First-principles data

- tetragonal MgO<sub>6</sub>Sr<sub>2</sub>W, point defect W<sub>Mg</sub>[0], 40-atom cell, μ<sub>i</sub> = μ<sub>i</sub>(pure element): DFT (PBE) (remark: doubtful) ΔE<sub>f</sub> 4.2 eV
- As<sub>2</sub>BaNiRu (I-4m2), point defect Vac<sub>Ba</sub>[0], 25-atom cell, μ<sub>i</sub> = μ<sub>i</sub>(pure element): rev-vdW-DF2 ΔE<sub>f</sub> 2.4 eV
- HfZr2Se6 (P-3m1), neutral Hf vacancy, 36-atom cell, from the pure elements: DFT (LDA) (remark: doubtful: it includes the strain energy of another functional's geometry) ΔE<sub>f</sub> 7.2 eV
- L12 Fe<sub>3</sub>Ge, point defect Vac<sub>Fe</sub>[0], in the iron-rich limit, using a cell of 32 atoms: PET-OMat-S (machine-learned potential) ΔE<sub>f</sub> 1.1 eV
- B<sub>2</sub>Mn (P6/mmm), point defect Vac<sub>Mn</sub>[0], in the boron-rich limit, using a cell of 24 atoms: r²SCAN+rVV10 (remark: doubtful: it includes the strain energy of another functional's geometry) ΔE<sub>f</sub> 0.5 eV
- GeO<sub>4</sub>Sn (P2/c), point defect Vac<sub>O</sub>[0] (next to 2 Ge and 1 Sn), 24-atom cell, μ<sub>i</sub> = μ<sub>i</sub>(pure element): DFT (r2SCAN) ΔE<sub>f</sub> 4.2 eV
- AsGa<sub>3</sub>In<sub>4</sub>P<sub>6</sub> (Cm), point defect Vac<sub>P</sub>[0] (site 2 of 6), 28-atom cell, μ<sub>i</sub> = μ<sub>i</sub>(pure element): DFT (r2SCAN) ΔE<sub>f</sub> 3.2 eV
- rhombohedral Sb<sub>2</sub>Se<sub>3</sub> (R-3m), point defect Sb<sub>Se</sub>[0] (6-fold site), in the selenium-rich limit, using a cell of 35 atoms: vdW-DF-cx (remark: doubtful: it includes the strain energy of another functional's geometry) ΔE<sub>f</sub> 2.1 eV
- GeSb<sub>2</sub>Se<sub>4</sub>, point defect Se<sub>Ge</sub>[0] in a sheet, 28-atom cell, μ<sub>i</sub> = μ<sub>i</sub>(pure element): rev-vdW-DF2 ΔE<sub>f</sub> 1.1 eV
- S<sub>2</sub>Se<sub>3</sub>TeZn<sub>6</sub> (Pm), point defect Se<sub>i</sub>[0], 24-atom cell, μ<sub>i</sub> = μ<sub>i</sub>(pure element): DFT (PBEsol) ΔE<sub>f</sub> 2.3 eV
- Ga<sub>2</sub>InO<sub>6</sub>Sc (R3), point defect Vac<sub>Ga</sub>[0] (site 2 of 2), 40-atom cell, μ<sub>i</sub> = μ<sub>i</sub>(pure element): DFT (r2SCAN) ΔE<sub>f</sub> 9.5 eV
- cotunnite-type H<sub>2</sub>Sr, point defect Li<sub>i</sub>[0], in the hydrogen-rich limit, using a cell of 24 atoms: PBE+D4 (remark: doubtful: it includes the strain energy of another functional's geometry) ΔE<sub>f</sub> 1.5 eV
- O<sub>2</sub>Ti (P6<sub>2</sub>22), point defect O<sub>i</sub>[0], in the oxygen-rich limit, using a cell of 27 atoms: DFT (LDA) ΔE<sub>f</sub> 0.5 eV
- AsGa<sub>2</sub>Sb (P3m1), point defect Sb<sub>As</sub>[0], 36-atom cell, μ<sub>i</sub> = μ<sub>i</sub>(pure element): DFT (r2SCAN) (remark: doubtful: it includes the strain energy of another functional's geometry) ΔE<sub>f</sub> 0.2 eV
- Cu<sub>6</sub>S<sub>5</sub>Se (P3m1), point defect Vac<sub>S</sub>[0] (site 2 of 5), 36-atom cell, μ<sub>i</sub> = μ<sub>i</sub>(pure element): PET-MAD-S 1.6 (machine-learned potential) ΔE<sub>f</sub> 1.6 eV
- NbPdS<sub>6</sub>Ta (Cm), point defect S<sub>i</sub>[0], 27-atom cell, μ<sub>i</sub> = μ<sub>i</sub>(pure element): PET-OMat-S (machine-learned potential) (remark: doubtful: it includes the strain energy of another functional's geometry) ΔE<sub>f</sub> 1.9 eV